Formula; Space group; Case; Theory; Remark; Result
substitutional rhenium on an tungsten site in a-WN; -; arithmetic mean over sites; RPBE on r2SCAN geometries; "not checked against measurements; a learned potential made the glass; some hops don't start from their lowest state; sites were chosen for an easy hop of the host's atom"; "binding energy to a neighbouring W vacancy (positive if they attract) 0.01 eV; barrier to hop into a neighbouring W vacancy 1.22 eV; activation energy of the vacancy hop relative to W's own (barrier difference less binding) -0.01 eV"
amorphous-phase InGaZnO4; -; "O atom (bonded to 4 In; 3.46 Å from the defect) at an O vacancy holding one H (charge -1; as H on metal; the missing O was bonded to 1 In, 1 Ga and 2 Zn; nearest metals Ga at 2.0 Å, In at 2.1 Å, Zn at 2.3 Å, Zn at 2.4 Å and In at 3.6 Å)"; HSE06 on r2SCAN geometries; "such values missed their lab check; a learned potential made the glass; it may ionize in a larger cell; metals trap two of the electrons, and in HSE06 such forms are almost never as stable as charge +1; the sign means little, as η is near 1"; quadrupole coupling C_Q of ¹⁷O 1.86 MHz
defect complex V_O + 2 H near the heterointerface of an amorphous Al2O3 film on amorphous InGaZn4O7; -; in the amorphous InGaZn4O7, 1.0 Å away from interface 1; HSE06; one site in one model; net spin moment (charge state 0) 0.00 μB
2H-WS2; P63/mmc; B(W) center; r2SCAN+rVV10; this charge state isn't settled; Bader charge of the B atom (defect charge -1) 1.61 e